When Al4Te2SeS [P3m1, No. 156] is calculated with PBE+D3(BJ), the lowest Γ-point phonon frequency excluding acoustic modes (imaginary reported as negative) is 21.44 cm-1.
When PbSnCSe [R3m, No. 160] is calculated with DFT-LDA, the reciprocal of the direction-averaged inverse hole effective mass is 0.569 m_e.
When Y2TaNbO8 [P2, No. 3] is calculated with DFT (PBEsol), the volume is 12.1 Å³/atom.
When pyrite-type SnO2 [Pa-3] (-2% biaxial strain in the (111) plane) is calculated with DFT (PBEsol), the electron band mass is 0.10 m_e. In the lab, unstrained SnO2 (P42/mnm) shows an electron mass of 0.3 m_e (density-of-states).
When Na2ZnCr2O6 [Fdd2] is calculated with r2SCAN meta-GGA, the magnetic moment is 0.36 μB per atom.
We ran DFT (PBE) on MgHfSi2O7 [C2] (remark: without LO-TO splitting) and found that its highest optical phonon frequency at Γ is 1106 cm-1.
When Na2ClF [P4/mmm, No. 123] is calculated with GW (G0W0@PBE), the calculated smallest direct gap is 8.732 eV.
We ran bond-order (force field) on GaAs (-4.5% [111] uniaxial strain, lateral dimensions fixed) and found that its lowest Γ-point phonon frequency excluding acoustic modes (imaginary reported as negative) is 319.7 cm-1.
We ran optB88-vdW on CoCu2Ni [Cm, No. 8] and found that its N(E) within ~0.2 eV of E_F is 0.945 states/eV per atom, its ⟨v_F⟩ is 2.601 10⁵ m/s, its spin polarization P close to the Fermi level is -62.97 % and its largest on-site spin moment is 1.586 Bohr magnetons.
We ran r2SCAN meta-GGA on Ga2ScInN4 [P2/m, No. 10] and found that its mean distance between the gallium site and the 6 closest atoms is 2.154 Å.
We ran SevenNet-0 (machine-learned potential) on willemite-II Si3N4 and found that its ΔE (vs. P63/m phase) is 96.07 meV/atom.
When PtCoGeSi [Pmn21] is calculated with DFT (PBEsol), the calculated band gap is 0.00 eV.
We ran HSE06@PBE on LaYO3 [P-3m1, No. 164] and found that its calculated smallest direct gap is 5.684 eV.
We ran DFT (PBEsol) on TiBiFe2O6 [R3, No. 146] (-0.75% [0001] uniaxial strain) (remark: not the ground state) and found that its magnetic moment is 0.90 μB per atom.
We ran DFT (PBEsol) on Ti3SiO8 [Cmmm, No. 65] (+1.2% [010]/[100] shear strain) (remark: doubtful) and found that its electron band mass is 1.07 m_e.
When zinc-blende GaBi [F-43m, No. 216] (+0.8% [001] uniaxial strain) is calculated with MS2 (remark: doubtful: the k-mesh, or the interpolation on it, may be too coarse), the N(E) within ~0.2 eV of E_F is 0.101 states/eV per atom.